First-principles data

tetragonal BeMgS2 (I-42d), 300 K / DFT-r2SCAN / frequency at which the normalised accumulated lattice thermal conductivity for 100 nm crystallites reaches 50%: 115 cm-1 / frequency at which the normalised accumulated lattice thermal conductivity for 100 nm crystallites reaches 90%: 263 cm-1
Sr2TmSbO6 (P21/c), at 600 K / DFT-r2SCAN / frequency at which the normalised accumulated lattice thermal conductivity for 100 nm crystallites reaches 50%: 63 cm-1 / frequency at which the normalised accumulated lattice thermal conductivity for 100 nm crystallites reaches 90%: 236 cm-1
monoclinic CaF8La2 (C2/m), 300 K / DFT-r2SCAN / frequency at which the normalised accumulated lattice thermal conductivity for 100 nm crystallites reaches 50%: 62 cm-1 / frequency at which the normalised accumulated lattice thermal conductivity for 100 nm crystallites reaches 90%: 206 cm-1
inverse spinel Mg2O4Sn (Imma), 600 K / DFT-r2SCAN / frequency at which the normalised accumulated lattice thermal conductivity for 100 nm crystallites reaches 50%: 105 cm-1 / frequency at which the normalised accumulated lattice thermal conductivity for 100 nm crystallites reaches 90%: 319 cm-1
orthorhombic ordered Sr0.75Ca0.25Se (Cmmm), 600 K / r2SCAN+rVV10 / frequency at which the normalised accumulated lattice thermal conductivity for 100 nm crystallites reaches 50%: 73 cm-1 / frequency at which the normalised accumulated lattice thermal conductivity for 100 nm crystallites reaches 90%: 120 cm-1
trigonal BaO6RhSb (P312), 300 K / DFT-r2SCAN / frequency at which the normalised accumulated lattice thermal conductivity for 100 nm crystallites reaches 50%: 65 cm-1 / frequency at which the normalised accumulated lattice thermal conductivity for 100 nm crystallites reaches 90%: 227 cm-1
monoclinic F5FeNa2 (C2/c), 300 K / r2SCAN+U / frequency at which the normalised accumulated lattice thermal conductivity for 100 nm crystallites reaches 50%: 52 cm-1 / frequency at which the normalised accumulated lattice thermal conductivity for 100 nm crystallites reaches 90%: 276 cm-1
trigonal O6SiTeZn (P-31c), 600 K / DFT-r2SCAN / frequency at which the normalised accumulated lattice thermal conductivity for 100 nm crystallites reaches 50%: 97 cm-1 / frequency at which the normalised accumulated lattice thermal conductivity for 100 nm crystallites reaches 90%: 409 cm-1
Mg2NF (I41/amd), at 600 K / DFT-r2SCAN / frequency at which the normalised accumulated lattice thermal conductivity for 100 nm crystallites reaches 50%: 157 cm-1 / frequency at which the normalised accumulated lattice thermal conductivity for 100 nm crystallites reaches 90%: 407 cm-1
rhombohedral Ag2O6TeTi (R3), 300 K / DFT-r2SCAN / frequency at which the normalised accumulated lattice thermal conductivity for 100 nm crystallites reaches 50%: 58 cm-1 / frequency at which the normalised accumulated lattice thermal conductivity for 100 nm crystallites reaches 90%: 311 cm-1
Mg2MnO4 (P4122), at 300 K / r2SCAN+U / frequency at which the normalised accumulated lattice thermal conductivity for 100 nm crystallites reaches 50%: 120 cm-1 / frequency at which the normalised accumulated lattice thermal conductivity for 100 nm crystallites reaches 90%: 279 cm-1
orthorhombic CeS3Sc (Pnma), 300 K / DFT-r2SCAN / frequency at which the normalised accumulated lattice thermal conductivity for 100 nm crystallites reaches 50%: 59 cm-1 / frequency at which the normalised accumulated lattice thermal conductivity for 100 nm crystallites reaches 90%: 239 cm-1
monoclinic LaO2SeY (P2_1/m), 600 K / DFT-r2SCAN / frequency at which the normalised accumulated lattice thermal conductivity for 100 nm crystallites reaches 50%: 73 cm-1 / frequency at which the normalised accumulated lattice thermal conductivity for 100 nm crystallites reaches 90%: 377 cm-1
tetragonal AlBiCo2Nb2 (I-42d), 600 K / DFT-r2SCAN / frequency at which the normalised accumulated lattice thermal conductivity for 100 nm crystallites reaches 50%: 76 cm-1 / frequency at which the normalised accumulated lattice thermal conductivity for 100 nm crystallites reaches 90%: 162 cm-1
trigonal ordered In0.25Ga0.75N (P3m1), 300 K / DFT-r2SCAN / frequency at which the normalised accumulated lattice thermal conductivity for 100 nm crystallites reaches 50%: 150 cm-1 / frequency at which the normalised accumulated lattice thermal conductivity for 100 nm crystallites reaches 90%: 232 cm-1
orthorhombic BBa3O12P3 (Ibca), 300 K / DFT-r2SCAN / frequency at which the normalised accumulated lattice thermal conductivity for 100 nm crystallites reaches 50%: 50 cm-1 / frequency at which the normalised accumulated lattice thermal conductivity for 100 nm crystallites reaches 90%: 445 cm-1
orthorhombic Ca2HfO4 (Pbca), 300 K / DFT-r2SCAN / frequency at which the normalised accumulated lattice thermal conductivity for 100 nm crystallites reaches 50%: 75 cm-1 / frequency at which the normalised accumulated lattice thermal conductivity for 100 nm crystallites reaches 90%: 273 cm-1
cubic CoGeMnTi (F-43m), 300 K / DFT-r2SCAN / frequency at which the normalised accumulated lattice thermal conductivity for 100 nm crystallites reaches 50%: 167 cm-1 / frequency at which the normalised accumulated lattice thermal conductivity for 100 nm crystallites reaches 90%: 275 cm-1
Hf7ZrO16 (P1), at 300 K / DFT-r2SCAN / frequency at which the normalised accumulated lattice thermal conductivity for 100 nm crystallites reaches 50%: 81 cm-1 / frequency at which the normalised accumulated lattice thermal conductivity for 100 nm crystallites reaches 90%: 354 cm-1
rhombohedral CdO (R3m), 300 K / DFT-r2SCAN / frequency at which the normalised accumulated lattice thermal conductivity for 100 nm crystallites reaches 50%: 66 cm-1 / frequency at which the normalised accumulated lattice thermal conductivity for 100 nm crystallites reaches 90%: 152 cm-1
orthorhombic O3PdSr (Cmcm), 300 K / DFT-r2SCAN / frequency at which the normalised accumulated lattice thermal conductivity for 100 nm crystallites reaches 50%: 140 cm-1 / frequency at which the normalised accumulated lattice thermal conductivity for 100 nm crystallites reaches 90%: 344 cm-1
matlockite-type CaClF, 300 K / DFT-r2SCAN / frequency at which the normalised accumulated lattice thermal conductivity for 100 nm crystallites reaches 50%: 114 cm-1 / frequency at which the normalised accumulated lattice thermal conductivity for 100 nm crystallites reaches 90%: 269 cm-1
CrBON (Pmc21), at 600 K / DFT-r2SCAN / frequency at which the normalised accumulated lattice thermal conductivity for 100 nm crystallites reaches 50%: 214 cm-1 / frequency at which the normalised accumulated lattice thermal conductivity for 100 nm crystallites reaches 90%: 585 cm-1
rhombohedral Ba3O9Sc4 (R-3), 300 K / DFT-r2SCAN / frequency at which the normalised accumulated lattice thermal conductivity for 100 nm crystallites reaches 50%: 113 cm-1 / frequency at which the normalised accumulated lattice thermal conductivity for 100 nm crystallites reaches 90%: 336 cm-1